Simulation summary

## Al8Mo3 (C2/m), aluminum-on-molybdenum antisite, site of multiplicity 2 and symmetry 2/m, cell with β = 101°
r²SCAN + dilute-defect thermodynamics results
remark: not checked against measurements; uses lower magnetic states in which it wasn't relaxed
effective (Arrhenius) formation energy at 300 °C (stoichiometric crystal): 3.31 eV
effective (Arrhenius) formation energy at 300 °C (0.2 at.% excess Al): 1.17 eV
effective (Arrhenius) formation energy at 300 °C (0.2 at.% excess Mo): 5.20 eV

## PtAl2 (Fm-3m), interstitial aluminum, in an open site, not as a dumbbell, lowest such form found
RPBE + dilute-defect thermodynamics results
remark: not checked against measurements
effective (Arrhenius) formation energy at 300 °C (stoichiometric crystal): 0.57 eV
effective (Arrhenius) formation energy at 300 °C (0.2 at.% excess Al): 0.18 eV
effective (Arrhenius) formation energy at 300 °C (0.2 at.% excess Pt): 0.86 eV

## RhSi (Pnma), rhodium-on-silicon antisite
PBEsol + dilute-defect thermodynamics results
remark: not checked against measurements
effective (Arrhenius) formation energy at 300 °C (stoichiometric crystal): 3.03 eV
effective (Arrhenius) formation energy at 300 °C (0.2 at.% excess Rh): 0.00 eV
effective (Arrhenius) formation energy at 300 °C (0.2 at.% excess Si): 6.03 eV

## Al5Mo (R-3c), Mo_Al antisite paired with an Al interstitial, lowest such form found
RPBE + dilute-defect thermodynamics results
remark: not checked against measurements
effective (Arrhenius) formation energy at 300 °C (stoichiometric crystal): 5.98 eV
effective (Arrhenius) formation energy at 300 °C (0.2 at.% excess Al): 6.63 eV
effective (Arrhenius) formation energy at 300 °C (0.2 at.% excess Mo): 4.14 eV

## AuAl2 (Fm-3m), interstitial aluminum, in an open site, not as a dumbbell, lowest such form found
RPBE + dilute-defect thermodynamics results
remark: not checked against measurements
effective (Arrhenius) formation energy at 300 °C (stoichiometric crystal): 1.41 eV
effective (Arrhenius) formation energy at 300 °C (0.2 at.% excess Al): 1.02 eV
effective (Arrhenius) formation energy at 300 °C (0.2 at.% excess Au): 1.80 eV

## Al3Ta (I4/mmm), Al vacancy, site of multiplicity 2 and symmetry 4/mmm, D022 structure
RPBE + dilute-defect thermodynamics results
remark: the same calculation in r2SCAN missed its lab check on diffusion in compounds
effective (Arrhenius) formation energy at 300 °C (stoichiometric crystal): 1.34 eV
effective (Arrhenius) formation energy at 300 °C (0.2 at.% excess Al): 1.73 eV
effective (Arrhenius) formation energy at 300 °C (0.2 at.% excess Ta): 1.05 eV

## Al3Zr (I4/mmm), zirconium-on-aluminum antisite, site of multiplicity 4 and symmetry 4mm, D023 structure
PBEsol + dilute-defect thermodynamics results
remark: not checked against measurements
effective (Arrhenius) formation energy at 300 °C (stoichiometric crystal): 1.58 eV
effective (Arrhenius) formation energy at 300 °C (0.2 at.% excess Al): 3.47 eV
effective (Arrhenius) formation energy at 300 °C (0.2 at.% excess Zr): 0.00 eV

## Al3Li (Pm-3m), aluminum-on-lithium antisite
PBEsol + dilute-defect thermodynamics results
remark: not checked against measurements
effective (Arrhenius) formation energy at 300 °C (stoichiometric crystal): 0.25 eV
effective (Arrhenius) formation energy at 300 °C (0.2 at.% excess Al): 0.19 eV
effective (Arrhenius) formation energy at 300 °C (0.2 at.% excess Li): 0.31 eV

## Al2Ca (Fd-3m), vacant calcium site
RPBE + dilute-defect thermodynamics results
remark: the same calculation in r2SCAN missed its lab check on diffusion in compounds
effective (Arrhenius) formation energy at 300 °C (stoichiometric crystal): 1.35 eV
effective (Arrhenius) formation energy at 300 °C (0.2 at.% excess Al): 0.55 eV
effective (Arrhenius) formation energy at 300 °C (0.2 at.% excess Ca): 2.47 eV